Calculated properties

thermal ALD of Pt on Pt(111) from Pt(CH3)3Cp, then CH3CH2I, then H2, doses: 10 Pa for 2 s then 100 Pa for 10 s then 100 Pa for 10 s, with 5 s purges
functional: a mean-field microkinetic model on optB88-vdW//rev-vdW-DF2 (worse than guessing on published processes)
remark: this model missed its lab check; the precursor already loosens a ligand as it lands; the model has no sink for the precursor's carbon, so any that stays limits growth; no growth of Pt, with solid C favoured; that may be false, as this functional puts deposition too far uphill; a gap in growth may be false, as a full layer can jam in the model
net growth per cycle (GPC) of Pt at 200 °C: 0.00 atoms/nm²
net growth per cycle (GPC) of Pt at 300 °C: 0.00 atoms/nm²

Si(100)-(2×1), with one H on each dimer atom, reaction Si-H* + SiH3(NSi2H6) → Si-NSi2H6* + SiH4 (ligand's swap with surface hydrogen), 1.18 nm² cell
functional: transition-state theory on r2SCAN+rVV10
remark: not checked against measurements
base-10 logarithm of the forward reaction rate (s⁻¹ per vacant site) for the gaseous reactant at 1 Torr and 100 °C: -18.6
base-10 logarithm of the forward reaction rate (s⁻¹ per vacant site) for the gaseous reactant at 1 Torr and 200 °C: -14.9
base-10 logarithm of the forward reaction rate (s⁻¹ per vacant site) for the gaseous reactant at 1 Torr and 300 °C: -12.5
base-10 logarithm of the forward reaction rate (s⁻¹ per vacant site) for the gaseous reactant at 1 Torr and 400 °C: -10.7
log10 k for the surface reaction of the adsorbed reactant (k in s⁻¹, 100 °C): -11.8
log10 k for the surface reaction of the adsorbed reactant (k in s⁻¹, 200 °C): -7.0

Ru(0001) with a (2×2) O adlayer at quarter-monolayer coverage in hcp hollows, band of the skeletal bend at N bonded to two C, Ru and Ti (the lower in wavenumber of 2 such; one mode per cell) at the reacting site after the step Ti(NMe2)4 → Ti(NMe2)3* + NMe2*, 1.0 nm² cell
functional: rev-vdW-DF2
remark: not checked against measurements; the product may have lower forms
infrared intensity per cell for polarization perpendicular to the surface: 1.9 km/mol

hexagonal Ti5Si3 (No. 193), osmium diffusion via vacancies, on Ti's site, paired with a vacancy of Ti
functional: r2SCAN
transition-state osmium magnetic moment: 0.11 μB
relaxation volume at the saddle point: -6.0 Å³
minimum Os-Si distance at the transition state: 2.37 angstrom
minimum Os-Ti distance at the transition state: 2.83 angstrom

rutile GeO2 (P42/mnm), interstitial Co
functional: HSE06
remark: a further charge may be stable; a lower state may be missing; this method missed its lab check
upper limit of the stable charge-state range: 3 e
lowest charge state that is stable: 0.00 e

a-Si3N4 (NH2 areal density = 4.3 nm⁻², NH areal density = 4.3 nm⁻²), etch step (*N)2SiF2 + HF(g) + HF(g) → (*N)SiF3 + *NH + HF(g) (HF breaking the Si-N back bond, with a second HF as the proton's relay; once the site has reacted with 1 HF), at the Si that starts bonded to F at 1.59, F at 1.60, N at 1.71 and N at 1.73 Å, whose 1.71 Å bond breaks, 1.16 nm² cell
functional: RPBE//r2SCAN+rVV10
remark: r2SCAN+rVV10 missed its lab check on barriers; a higher saddle may lie on the way; its edge-sharing tetrahedra may be unusually reactive; one patch of a glass that a learned potential made; one site of one small amorphous model; the surface is metastable, as it has a lower form
relative TS energy (separated reactants = 0): 0.32 eV
reverse activation barrier with respect to the adsorbed final state: 1.09 eV

β-Ga2O3, vanadium substituting for gallium, in its lowest form at each charge
functional: HSE06
remark: the supercell may bias an open shell's anisotropy; not checked against measurements
ε(+1/0) − E_VBM at ΔV/V = -1.5% (hydrostatic): 2.392 eV
ε(+1/0) − E_VBM at ΔV/V = +1.5% (hydrostatic): 2.309 eV
(+1/0) charge transition level above the VBM at -2% biaxial strain in the (001) plane: 2.446 eV
(+1/0) charge transition level above the VBM at +2% biaxial strain in the (001) plane: 2.157 eV
defect level E(+1/0) − E_v, uniaxially stressed along [100] to -1% strain: 2.374 eV
defect level E(+1/0) − E_v, uniaxially stressed along [100] to +1% strain: 2.325 eV

C (Fd-3m), La on C's site, neutral, 1 unpaired electron, 1e20 defects/cm³
functional: HSE06 (partly with r2SCAN force constants) + T-matrix and Boltzmann transport
remark: the same calculation in r2SCAN missed its lab check; leaves out scattering by the defect's spin or reorientation; rough, as its electronic state depends on the k-points; the force constants are rough
κ_ph at 300 K for a 20 nm phonon-boundary scattering length: 59.2 W/(m·K)
κ_ph at 300 K for a 100 nm phonon-boundary scattering length: 147 W/(m·K)
κ_ph at 300 K for a 1000 nm phonon-boundary scattering length: 248 W/(m·K)

low quartz (SiO2), zirconium-hafnium pair (Zr_{Si}–Hf_{Si}), charge +1, spin 1/2, about C1 symmetry, nucleus: O with 1 Si at 1.62 Å and 1 Zr at 1.93 Å, 2.48 Å from the atom with the most spin
functional: DD-PBE0 on HSE06 geometries
a_iso(¹⁷O): -18.8 MHz
anisotropic part b of the ¹⁷O hyperfine interaction (A∥ = a_iso + 2b): -8.21 MHz
C_Q(¹⁷O): -2.85 MHz
local spin population from Voronoi analysis: 0.042 electrons

N on Ge's site with added H near the interface of GeO2 on Ge(001), 4.0 Å into the Ge from interface 1
functional: HISS
remark: one site in one model; the same calculation in HSE06 missed its lab check
Fermi energy relative to the Ge VBM at which charge states 0 and -2 are equally stable: 0.77 eV

GaN, vacancy-zinc pair (V_{N}–Zn_{Ga}), net spin 1 μB at charge +1 and 0 μB at charge 0
functional: DD-r2SCAN + one-dimensional multiphonon theory with HSE06 coupling
remark: one charge is never the lowest (negative U); other routes probably dominate; such values missed their lab check badly, and real capture can be far faster
direct nonradiative multiphonon electron capture cross section at T = 300 K, initial charge state +1: 4.2e-20 cm²

4H-SiC (No. 186), carbon-aluminum pair (C_{Si}–Al_{Si}), 4H polytype, charge -1, on the Si site with 4 C at 1.88 to 1.89 Å
functional: r2SCAN
remark: such values missed their lab check
defect-induced change in the 1s binding energy of one carbon atom 1.0 Å from the center of the defect (initial-state model, relative to the perfect crystal): -0.33 eV
defect-induced change in the 1s binding energy of one carbon atom 1.5 Å from the center of the defect (initial-state model, relative to the perfect crystal): 3.12 eV
initial-state C 1s BE shift vs. the perfect crystal (avg. of 2 atoms, 2.3 Å from defect center): 0.41 eV
initial-state C 1s BE shift vs. the perfect crystal (avg. of 2 atoms, 2.5 Å from defect center): -1.11 eV
initial-state Si 2p BE shift vs. the perfect crystal (avg. of 4 atoms, 2.6 Å from defect center): -0.46 eV
defect-induced change in the 1s binding energy of one carbon atom 3.1 Å from the center of the defect (initial-state model, relative to the perfect crystal): 0.40 eV

AlN, titanium-hafnium pair (Ti_{Al}–Hf_{Al}), in its lowest form at each charge
functional: r2SCAN
remark: not checked against measurements
lowest principal value of the elastic dipole tensor for q = +1, E_F = E_VBM (positive = expansive): 12.7 eV
middle eigenvalue of the elastic dipole tensor, charge state +1, E_F at the valence band maximum (positive for lattice expansion): 16.9 eV
largest principal value of the elastic dipole tensor in charge state +1 with the Fermi level at the VBM (positive for lattice expansion): 17.9 eV

clean monoclinic WO3(001) surface after O-to-S exchange at 0.9 sites per nm², 1.08 nm² cell
functional: rev-vdW-DF2//r2SCAN+rVV10
ΔV_vac relative to the unmodified surface, referenced to the bulk-like potential in the slab interior: -0.25 eV

thermal ALD of CuAl on Al/Cu-terminated η2-CuAl(001) (axes b < c < a) from Cu(P(CH3)3)Cp, then Al(CH3)3, doses: 10 Pa for 2 s then 100 Pa for 10 s, with 5 s purges
functional: a mean-field microkinetic model on r2SCAN+rVV10//rev-vdW-DF2 (worse than guessing on published processes)
remark: this model missed its lab check; the precursor already loosens a ligand as it lands; the model has no sink for the precursor's carbon, so any that stays limits growth; saturation is unsure, as dense layers rebuild the surface; the cycles deposit an excess of the co-reactant's metal, with solid C favoured; the co-reactant alone keeps depositing its own metal
net growth per cycle (GPC) of Al at 400 °C: 69 atoms/nm²
net growth per cycle (GPC) of Cu at 400 °C: 0.00 atoms/nm²

anatase TiO2 with boron replacing 3 of the titanium atoms and 1 boron interstitial in every 12 formula units, lowest arrangement found, stress-free, space group P1
functional: r2SCAN+rVV10
remark: not checked against measurements
proportion of the valence band edge derived from oxygen states: 0.95
proportion of the conduction band edge derived from titanium states: 0.91
proportion of the conduction band edge derived from oxygen states: 0.08